compound & symmetry & system & theory & lowest optical phonon at the zone centre (negative if imaginary) [cm⁻¹] \\
\hline
1T-CrTe2 & P-3m1 & - & BEEF-vdW & 96.62 \\
lithium indium ditelluride & P-3m1, No. 164 & at 6 gigapascals & DFT-PBEsol & 106.9 \\